Calculated properties

Y6Pt13Ga4 (Im-3m) (r2SCAN structure) was studied in PBEsol + Boltzmann transport with a constant mean free path (remark: not checked against measurements), where its transverse orbital magnetoresistance ratio averaged over three axes for field times mean free path of 100 T nm equals 2.8 %, its transverse orbital magnetoresistance ratio averaged over three axes for field times mean free path of 1000 T nm equals 59 %, its orbital Δρ/ρ (B ∥ I, three-axis average, Bℓ = 100 T nm) equals 1.3 % and its orbital Δρ/ρ (B ∥ I, three-axis average, Bℓ = 1000 T nm) equals 25 %.
Within LAK + Boltzmann transport with a constant mean free path, hexagonal N<sub>6</sub>Nb<sub>5</sub> (P6<sub>3</sub>/mcm, hexagonal) (r2SCAN-relaxed structure) (remark: not checked against measurements) is found to have a transverse orbital magnetoresistance ratio averaged over three axes for field times mean free path of 100 T nm of 2.2 %, a transverse orbital magnetoresistance ratio averaged over three axes for field times mean free path of 1000 T nm of 42 %, an orbital Δρ/ρ (B ∥ I, three-axis average, Bℓ = 100 T nm) of 0.90 % and an orbital Δρ/ρ (B ∥ I, three-axis average, Bℓ = 1000 T nm) of 16 %.
Within HSE06 + Boltzmann transport with a constant mean free path, beta-NbPt<sub>3</sub> (r2SCAN-relaxed structure, a < b < c) (remark: not checked against measurements) is found to have a transverse orbital magnetoresistance ratio averaged over three axes for field times mean free path of 100 T nm of 1.6 %, a transverse orbital magnetoresistance ratio averaged over three axes for field times mean free path of 1000 T nm of 50 %, an orbital Δρ/ρ (B ∥ I, three-axis average, Bℓ = 100 T nm) of 0.65 % and an orbital Δρ/ρ (B ∥ I, three-axis average, Bℓ = 1000 T nm) of 17 %.
MAX-phase CGaNb<sub>2</sub> (r2SCAN-relaxed structure) was studied in HSE06 + Boltzmann transport with a constant mean free path (remark: not checked against measurements), where its transverse orbital magnetoresistance ratio averaged over three axes for field times mean free path of 100 T nm equals 0.97 %, its transverse orbital magnetoresistance ratio averaged over three axes for field times mean free path of 1000 T nm equals 26 %, its orbital Δρ/ρ (B ∥ I, three-axis average, Bℓ = 100 T nm) equals 0.51 % and its orbital Δρ/ρ (B ∥ I, three-axis average, Bℓ = 1000 T nm) equals 12 %.
Within HSE06 + Boltzmann transport with a constant mean free path, orthorhombic LaMg<sub>2</sub>Pd (Cmcm, orthorhombic) (r²SCAN geometry, a < c < b setting) (remark: not checked against measurements) is found to have a transverse orbital magnetoresistance ratio averaged over three axes for field times mean free path of 100 T nm of 4.2 %, a transverse orbital magnetoresistance ratio averaged over three axes for field times mean free path of 1000 T nm of 95 %, an orbital Δρ/ρ (B ∥ I, three-axis average, Bℓ = 100 T nm) of 2.3 % and an orbital Δρ/ρ (B ∥ I, three-axis average, Bℓ = 1000 T nm) of 32 %.
Within PBEsol + Boltzmann transport with a constant mean free path, hexagonal ordered Mg<sub>0.75</sub>Hg<sub>0.25</sub> (P6<sub>3</sub>/mmc, hexagonal) (r2SCAN-relaxed structure) (remark: not checked against measurements) is found to have a transverse orbital magnetoresistance ratio averaged over three axes for field times mean free path of 100 T nm of 2.0 %, a transverse orbital magnetoresistance ratio averaged over three axes for field times mean free path of 1000 T nm of 58 %, an orbital Δρ/ρ (B ∥ I, three-axis average, Bℓ = 100 T nm) of 0.58 % and an orbital Δρ/ρ (B ∥ I, three-axis average, Bℓ = 1000 T nm) of 12 %.
orthorhombic Al<sub>11</sub>La<sub>3</sub> (Immm, orthorhombic) (r2SCAN-relaxed structure, a < b < c) was studied in HSE06 + Boltzmann transport with a constant mean free path (remark: not checked against measurements), where its transverse orbital magnetoresistance ratio averaged over three axes for field times mean free path of 100 T nm equals 6.7 %, its transverse orbital magnetoresistance ratio averaged over three axes for field times mean free path of 1000 T nm equals 110 %, its orbital Δρ/ρ (B ∥ I, three-axis average, Bℓ = 100 T nm) equals 3.6 % and its orbital Δρ/ρ (B ∥ I, three-axis average, Bℓ = 1000 T nm) equals 38 %.
Within LAK + Boltzmann transport with a constant mean free path, Hf2Ag (I4/mmm) (r2SCAN structure) (remark: not checked against measurements) is found to have a transverse orbital magnetoresistance ratio averaged over three axes for field times mean free path of 100 T nm of 0.41 %, a transverse orbital magnetoresistance ratio averaged over three axes for field times mean free path of 1000 T nm of 20 %, an orbital Δρ/ρ (B ∥ I, three-axis average, Bℓ = 100 T nm) of 0.41 % and an orbital Δρ/ρ (B ∥ I, three-axis average, Bℓ = 1000 T nm) of 16 %.
hexagonal AsPd<sub>2</sub> (P-62m, hexagonal) (r2SCAN-relaxed structure) was studied in HSE06 + Boltzmann transport with a constant mean free path (remark: not checked against measurements), where its transverse orbital magnetoresistance ratio averaged over three axes for field times mean free path of 100 T nm equals 1.9 %, its transverse orbital magnetoresistance ratio averaged over three axes for field times mean free path of 1000 T nm equals 55 %, its orbital Δρ/ρ (B ∥ I, three-axis average, Bℓ = 100 T nm) equals 0.77 % and its orbital Δρ/ρ (B ∥ I, three-axis average, Bℓ = 1000 T nm) equals 15 %.
Within r²SCAN + Boltzmann transport with a constant mean free path, hexagonal CuLi<sub>2</sub>P (P6<sub>3</sub>/mmc, hexagonal) (r2SCAN-relaxed structure) (remark: not checked against measurements) is found to have a transverse orbital magnetoresistance ratio averaged over three axes for field times mean free path of 100 T nm of 2.0 %, a transverse orbital magnetoresistance ratio averaged over three axes for field times mean free path of 1000 T nm of 53 %, an orbital Δρ/ρ (B ∥ I, three-axis average, Bℓ = 100 T nm) of 0.11 % and an orbital Δρ/ρ (B ∥ I, three-axis average, Bℓ = 1000 T nm) of 2.0 %.
cubic MoZn<sub>7</sub> (Fm-3m, cubic) (r2SCAN-relaxed structure) was studied in PBEsol + Boltzmann transport with a constant mean free path (remark: not checked against measurements), where its transverse orbital magnetoresistance ratio averaged over three axes for field times mean free path of 100 T nm equals 1.2 %, its transverse orbital magnetoresistance ratio averaged over three axes for field times mean free path of 1000 T nm equals 40 %, its orbital Δρ/ρ (B ∥ I, three-axis average, Bℓ = 100 T nm) equals 0.33 % and its orbital Δρ/ρ (B ∥ I, three-axis average, Bℓ = 1000 T nm) equals 7.4 %.
Within r²SCAN + spin-orbit coupling + Boltzmann transport with a constant mean free path, B2 AgMg (r2SCAN-relaxed structure) (remark: not checked against measurements) is found to have a transverse orbital magnetoresistance ratio averaged over three axes for field times mean free path of 100 T nm of 0.41 %, a transverse orbital magnetoresistance ratio averaged over three axes for field times mean free path of 1000 T nm of 16 %, an orbital Δρ/ρ (B ∥ I, three-axis average, Bℓ = 100 T nm) of 0.19 % and an orbital Δρ/ρ (B ∥ I, three-axis average, Bℓ = 1000 T nm) of 6.8 %.
orthorhombic MoPt<sub>2</sub>Si<sub>3</sub> (Pmc2<sub>1</sub>, orthorhombic) (r²SCAN geometry, a < c < b setting) was studied in r²SCAN + spin-orbit coupling + Boltzmann transport with a constant mean free path (remark: not checked against measurements), where its transverse orbital magnetoresistance ratio averaged over three axes for field times mean free path of 100 T nm equals 1.2 %, its transverse orbital magnetoresistance ratio averaged over three axes for field times mean free path of 1000 T nm equals 34 %, its orbital Δρ/ρ (B ∥ I, three-axis average, Bℓ = 100 T nm) equals 0.23 % and its orbital Δρ/ρ (B ∥ I, three-axis average, Bℓ = 1000 T nm) equals 4.9 %.
Within LAK + Boltzmann transport with a constant mean free path, Pd5ZnP (P4/mmm) (r2SCAN structure) (remark: not checked against measurements) is found to have a transverse orbital magnetoresistance ratio averaged over three axes for field times mean free path of 100 T nm of 1.1 %, a transverse orbital magnetoresistance ratio averaged over three axes for field times mean free path of 1000 T nm of 34 %, an orbital Δρ/ρ (B ∥ I, three-axis average, Bℓ = 100 T nm) of 0.40 % and an orbital Δρ/ρ (B ∥ I, three-axis average, Bℓ = 1000 T nm) of 10 %.
Mg2Ni3Si (R-3m) (r2SCAN structure) was studied in HSE06 + Boltzmann transport with a constant mean free path (remark: not checked against measurements), where its transverse orbital magnetoresistance ratio averaged over three axes for field times mean free path of 100 T nm equals 2.0 %, its transverse orbital magnetoresistance ratio averaged over three axes for field times mean free path of 1000 T nm equals 69 %, its orbital Δρ/ρ (B ∥ I, three-axis average, Bℓ = 100 T nm) equals 1.2 % and its orbital Δρ/ρ (B ∥ I, three-axis average, Bℓ = 1000 T nm) equals 38 %.
Within HSE06 + Boltzmann transport with a constant mean free path, RbAu4In6 (P-6m2) (r2SCAN structure) (remark: not checked against measurements) is found to have a transverse orbital magnetoresistance ratio averaged over three axes for field times mean free path of 100 T nm of 4.0 %, a transverse orbital magnetoresistance ratio averaged over three axes for field times mean free path of 1000 T nm of 83 %, an orbital Δρ/ρ (B ∥ I, three-axis average, Bℓ = 100 T nm) of 1.5 % and an orbital Δρ/ρ (B ∥ I, three-axis average, Bℓ = 1000 T nm) of 23 %.
hexagonal BiPd (P6<sub>3</sub>/mmc, hexagonal) (r2SCAN-relaxed structure) was studied in HSE06 + Boltzmann transport with a constant mean free path (remark: not checked against measurements), where its transverse orbital magnetoresistance ratio averaged over three axes for field times mean free path of 100 T nm equals 0.84 %, its transverse orbital magnetoresistance ratio averaged over three axes for field times mean free path of 1000 T nm equals 26 %, its orbital Δρ/ρ (B ∥ I, three-axis average, Bℓ = 100 T nm) equals 0.40 % and its orbital Δρ/ρ (B ∥ I, three-axis average, Bℓ = 1000 T nm) equals 12 %.
Within LAK + Boltzmann transport with a constant mean free path, Zr5Te4 (I4/m) (r2SCAN structure) (remark: not checked against measurements) is found to have a transverse orbital magnetoresistance ratio averaged over three axes for field times mean free path of 100 T nm of 2.3 %, a transverse orbital magnetoresistance ratio averaged over three axes for field times mean free path of 1000 T nm of 65 %, an orbital Δρ/ρ (B ∥ I, three-axis average, Bℓ = 100 T nm) of 1.2 % and an orbital Δρ/ρ (B ∥ I, three-axis average, Bℓ = 1000 T nm) of 32 %.
tetragonal Sb<sub>4</sub>Ta<sub>5</sub> (I4/m, tetragonal) (r2SCAN-relaxed structure) was studied in r²SCAN + spin-orbit coupling + Boltzmann transport with a constant mean free path (remark: not checked against measurements), where its transverse orbital magnetoresistance ratio averaged over three axes for field times mean free path of 100 T nm equals 2.8 %, its transverse orbital magnetoresistance ratio averaged over three axes for field times mean free path of 1000 T nm equals 79 %, its orbital Δρ/ρ (B ∥ I, three-axis average, Bℓ = 100 T nm) equals 2.0 % and its orbital Δρ/ρ (B ∥ I, three-axis average, Bℓ = 1000 T nm) equals 53 %.
Within HSE06 + Boltzmann transport with a constant mean free path, monoclinic Bi<sub>9</sub>I<sub>2</sub> (P2<sub>1</sub>/m, monoclinic) (at the r2SCAN equilibrium geometry, lattice constants ordered b < a < c) (remark: not checked against measurements; without dispersion, so weakly bound layers or chains may lie too far apart) is found to have a transverse orbital magnetoresistance ratio averaged over three axes for field times mean free path of 100 T nm of 3.8 %, a transverse orbital magnetoresistance ratio averaged over three axes for field times mean free path of 1000 T nm of 99 %, an orbital Δρ/ρ (B ∥ I, three-axis average, Bℓ = 100 T nm) of 2.3 % and an orbital Δρ/ρ (B ∥ I, three-axis average, Bℓ = 1000 T nm) of 42 %.
orthorhombic Rh<sub>3</sub>Sn<sub>5</sub>Y<sub>2</sub> (Cmc2<sub>1</sub>, orthorhombic) (r²SCAN geometry, a < c < b setting) was studied in r²SCAN + spin-orbit coupling + Boltzmann transport with a constant mean free path (remark: not checked against measurements), where its transverse orbital magnetoresistance ratio averaged over three axes for field times mean free path of 100 T nm equals 4.1 %, its transverse orbital magnetoresistance ratio averaged over three axes for field times mean free path of 1000 T nm equals 85 %, its orbital Δρ/ρ (B ∥ I, three-axis average, Bℓ = 100 T nm) equals 1.3 % and its orbital Δρ/ρ (B ∥ I, three-axis average, Bℓ = 1000 T nm) equals 21 %.
cubic CRh<sub>3</sub>Y (Pm-3m, cubic) (r2SCAN-relaxed structure) was studied in r²SCAN + spin-orbit coupling + Boltzmann transport with a constant mean free path (remark: not checked against measurements), where its transverse orbital magnetoresistance ratio averaged over three axes for field times mean free path of 100 T nm equals 0.88 %, its transverse orbital magnetoresistance ratio averaged over three axes for field times mean free path of 1000 T nm equals 54 %, its orbital Δρ/ρ (B ∥ I, three-axis average, Bℓ = 100 T nm) equals 0.085 % and its orbital Δρ/ρ (B ∥ I, three-axis average, Bℓ = 1000 T nm) equals 1.2 %.
LaAuIn (P-62m) (r2SCAN structure) was studied in r²SCAN + spin-orbit coupling + Boltzmann transport with a constant mean free path (remark: not checked against measurements), where its transverse orbital magnetoresistance ratio averaged over three axes for field times mean free path of 100 T nm equals 0.71 %, its transverse orbital magnetoresistance ratio averaged over three axes for field times mean free path of 1000 T nm equals 28 %, its orbital Δρ/ρ (B ∥ I, three-axis average, Bℓ = 100 T nm) equals 0.28 % and its orbital Δρ/ρ (B ∥ I, three-axis average, Bℓ = 1000 T nm) equals 9.1 %.
rhombohedral Pd<sub>4</sub>Y<sub>3</sub> (R-3, rhombohedral) (r2SCAN-relaxed structure) was studied in LAK + Boltzmann transport with a constant mean free path (remark: not checked against measurements), where its transverse orbital magnetoresistance ratio averaged over three axes for field times mean free path of 100 T nm equals 3.0 %, its transverse orbital magnetoresistance ratio averaged over three axes for field times mean free path of 1000 T nm equals 60 %, its orbital Δρ/ρ (B ∥ I, three-axis average, Bℓ = 100 T nm) equals 1.6 % and its orbital Δρ/ρ (B ∥ I, three-axis average, Bℓ = 1000 T nm) equals 28 %.
Within PBEsol + Boltzmann transport with a constant mean free path, antiperovskite Ti3InC (Pm-3m) (r2SCAN structure) (remark: not checked against measurements) is found to have a transverse orbital magnetoresistance ratio averaged over three axes for field times mean free path of 100 T nm of 0.24 %, a transverse orbital magnetoresistance ratio averaged over three axes for field times mean free path of 1000 T nm of 16 %, an orbital Δρ/ρ (B ∥ I, three-axis average, Bℓ = 100 T nm) of 0.021 % and an orbital Δρ/ρ (B ∥ I, three-axis average, Bℓ = 1000 T nm) of 0.79 %.
Within r²SCAN + spin-orbit coupling + Boltzmann transport with a constant mean free path, YCuAs2 (P4/nmm) (r2SCAN structure) (remark: not checked against measurements) is found to have a transverse orbital magnetoresistance ratio averaged over three axes for field times mean free path of 100 T nm of 1.3 %, a transverse orbital magnetoresistance ratio averaged over three axes for field times mean free path of 1000 T nm of 47 %, an orbital Δρ/ρ (B ∥ I, three-axis average, Bℓ = 100 T nm) of 0.31 % and an orbital Δρ/ρ (B ∥ I, three-axis average, Bℓ = 1000 T nm) of 4.7 %.
Within r²SCAN + spin-orbit coupling + Boltzmann transport with a constant mean free path, orthorhombic B<sub>3</sub>C<sub>2</sub>Nb<sub>4</sub> (Cmcm, orthorhombic) (DFT-r2SCAN optimised structure, c<sub>0</sub> < a<sub>0</sub> < b<sub>0</sub>) (remark: not checked against measurements) is found to have a transverse orbital magnetoresistance ratio averaged over three axes for field times mean free path of 100 T nm of 3.9 %, a transverse orbital magnetoresistance ratio averaged over three axes for field times mean free path of 1000 T nm of 86 %, an orbital Δρ/ρ (B ∥ I, three-axis average, Bℓ = 100 T nm) of 1.8 % and an orbital Δρ/ρ (B ∥ I, three-axis average, Bℓ = 1000 T nm) of 21 %.
monoclinic La<sub>5</sub>Ru<sub>2</sub> (C2/c, monoclinic) (r2SCAN-optimized geometry with lattice parameters b < c < a) was studied in HSE06 + Boltzmann transport with a constant mean free path (remark: not checked against measurements), where its transverse orbital magnetoresistance ratio averaged over three axes for field times mean free path of 100 T nm equals 6.0 %, its transverse orbital magnetoresistance ratio averaged over three axes for field times mean free path of 1000 T nm equals 120 %, its orbital Δρ/ρ (B ∥ I, three-axis average, Bℓ = 100 T nm) equals 3.2 % and its orbital Δρ/ρ (B ∥ I, three-axis average, Bℓ = 1000 T nm) equals 44 %.
Within r²SCAN + spin-orbit coupling + Boltzmann transport with a constant mean free path, orthorhombic GeOsTi (Ima2, orthorhombic) (DFT-r2SCAN optimised structure, c<sub>0</sub> < a<sub>0</sub> < b<sub>0</sub>) (remark: not checked against measurements) is found to have a transverse orbital magnetoresistance ratio averaged over three axes for field times mean free path of 100 T nm of 1.8 %, a transverse orbital magnetoresistance ratio averaged over three axes for field times mean free path of 1000 T nm of 54 %, an orbital Δρ/ρ (B ∥ I, three-axis average, Bℓ = 100 T nm) of 0.48 % and an orbital Δρ/ρ (B ∥ I, three-axis average, Bℓ = 1000 T nm) of 11 %.
hexagonal LaRh<sub>3</sub>Si<sub>2</sub> (P6/mmm, hexagonal) (r2SCAN-relaxed structure) was studied in LAK + Boltzmann transport with a constant mean free path (remark: not checked against measurements), where its transverse orbital magnetoresistance ratio averaged over three axes for field times mean free path of 100 T nm equals 1.3 %, its transverse orbital magnetoresistance ratio averaged over three axes for field times mean free path of 1000 T nm equals 25 %, its orbital Δρ/ρ (B ∥ I, three-axis average, Bℓ = 100 T nm) equals 0.62 % and its orbital Δρ/ρ (B ∥ I, three-axis average, Bℓ = 1000 T nm) equals 12 %.
Within HSE06 + Boltzmann transport with a constant mean free path, orthorhombic BCoMo (Pnma, orthorhombic) (at the r2SCAN equilibrium geometry, lattice constants ordered b < a < c) (remark: not checked against measurements) is found to have a transverse orbital magnetoresistance ratio averaged over three axes for field times mean free path of 100 T nm of 1.5 %, a transverse orbital magnetoresistance ratio averaged over three axes for field times mean free path of 1000 T nm of 41 %, an orbital Δρ/ρ (B ∥ I, three-axis average, Bℓ = 100 T nm) of 0.46 % and an orbital Δρ/ρ (B ∥ I, three-axis average, Bℓ = 1000 T nm) of 9.8 %.
Within r²SCAN + spin-orbit coupling + Boltzmann transport with a constant mean free path, costibite (CoSSb) (r2SCAN-relaxed structure, a < b < c) (remark: not checked against measurements; its Fermi surface is small, so slight doping could change this greatly; it has a gap, or nearly one, in some functional, so may be no metal) is found to have a transverse orbital magnetoresistance ratio averaged over three axes for field times mean free path of 100 T nm of 3.1 %, a transverse orbital magnetoresistance ratio averaged over three axes for field times mean free path of 1000 T nm of 190 %, an orbital Δρ/ρ (B ∥ I, three-axis average, Bℓ = 100 T nm) of 0.13 % and an orbital Δρ/ρ (B ∥ I, three-axis average, Bℓ = 1000 T nm) of 1.6 %.